Calculated properties

Crystal; Space group; Functional; Remark; ΔE_f [eV atom⁻¹]
orthorhombic Hf₂Ca₂S₃O₃; Fmm2; r2SCAN meta-GGA; -; -2.78
orthorhombic Nb₃Ti₃Ge₄; Amm2; LAK; doubtful: it includes the strain energy of another functional's geometry; -0.58
orthorhombic CuIrMoW; Pmm2; r2SCAN meta-GGA; -; -0.02
Ba6MgLi; I4/mmm; HSE06 hybrid DFT; -; 0.00
TaCr8; I4/mmm; DFT-LDA; doubtful: it includes the strain energy of another functional's geometry; 0.06
ZrAu2; Cmmm; PET-OMat-S (machine-learned potential); -; -0.56
Cu2HgSiSe4; I-42m; HSE06 hybrid DFT; -; -0.43
rhombohedral Ag₄CdAs₂; R-3m; HSE06 hybrid DFT; doubtful: it includes the strain energy of another functional's geometry; 0.05